Calculated properties

Compound	Case	Theory	Remark	Result
substitutional chlorine impurity (Cl_O) in an amorphous oxide of In and Ga in the atomic ratio 3:1	on a threefold O site with Ga (1.84, 1.88 Å) and In (2.18 Å) neighbors in the defect-free host, Fermi energy at the conduction band edge, with respect to ½Cl2 and ½O2	HISS	a learned potential made the glass; not checked against measurements; one site in one model	E_form, charge state +1 2.79 eV
Ti(CH2)Cl3 on the Si-terminated C49-TiSi2(021) surface (a < c < b)	-	RPBE//rev-vdW-DF2	the same calculation in rev-vdW-DF2 missed its lab check	ΔE_form (ref. Ti(s), CH4(g), HCl(g), H2(g)) -2.71 eV
Ru(Me-amd)(CO)2 adsorbed on Ru(10-11)	Me-amd: N,N'-dimethylacetamidinate	rev-vdW-DF2	this method missed its lab check	formation energy relative to Ru(s), CH4(g), NH3(g), H2O(g) and H2(g) 4.54 eV
interstitial fluorine in amorphous indium gallium zinc oxide (In:Ga:Zn = 4:1:1)	site where it relaxes to a fluoride ion in the -1 charge state, F coordinated to Zn (2.05 Å) and In (2.19 Å), Fermi level at the CBM, relative to ½F2	HSE06	a learned potential made the glass; not checked against measurements; one site in one model	E_form, charge state -1 -2.74 eV
one added water molecule (whole or as two hydroxyls) in amorphous In-Ga oxide (In:Ga = 1:1)	at a site beside a void where it rests at charge 0 as two hydroxyls, with O bonded to In at 2.16 Å, In at 2.31 Å, In at 2.50 Å, and O bonded to Ga at 1.95 Å, In at 2.35 Å, In at 2.38 Å, Fermi level at the conduction band minimum, against water vapour	HSE06 (relaxed in HSE06)	a learned potential made the glass; not checked against measurements, and a related check on crystals missed; without dispersion; one site in one model	E_form, charge state 0 -0.70 eV
CH2CCHCC adsorbed on the (010) surface of ScSi with mixed Sc/Si termination (lattice parameters c < a < b)	-	rev-vdW-DF2	this method missed its lab check	formation energy relative to CH4(g) and H2(g) 6.62 eV
AlHBr(ads) on Al3Ta(110) with Al termination	-	RPBE//rev-vdW-DF2	the same calculation in rev-vdW-DF2 missed its lab check	reaction energy for formation from Al(s) and HBr(g) -1.35 eV
interstitial O in amorphous In-Zn-O with an In/Zn atomic ratio of 5/1	at a site where it rests at charge 0 as a peroxide ion, with O bonded to In at 2.31 Å, In at 2.36 Å, In at 2.42 Å, and O bonded to Zn at 2.06 Å, In at 2.20 Å, In at 2.39 Å, Fermi level at the conduction band minimum, against ½O2	HISS	a learned potential made the glass; not checked against measurements, and a related check on crystals missed; a single hole may be bound too weakly; one site in one model; a lower form of another sort isn't counted	E_form, charge state -1 0.27 eV